β-silicon nitride (P6₃/m), (0001) face, film 7.3 angstroms in thickness | r²SCAN | VBM depth below vacuum 5.95 eV